hybrid DFT (HSE06) predicts that the vacancy–Be complex (V<sub>C</sub>–Be<sub>C</sub>) in diamond (carbon) (charge +1, spin 1/2, about Cs symmetry, nucleus: Be with 6 C at 1.95 to 2.07 Å, part of the defect, 2.03 Å from the atom with the most spin) (remark: may not be the lowest state of this charge) has an isotropic ⁹Be HFCC a<sub>iso</sub> of 4.33 MHz, a ⁹Be anisotropic hyperfine parameter b (A∥ = a + 2b) of -3.16 MHz, an e²qQ/h (⁹Be) of 1.19 MHz, a η of 0.01, a Voronoi atomic spin population ρ of 0.131 electrons and an atomic s spin population ρ<sub>s</sub> (PAW sphere) of -0.001 electrons.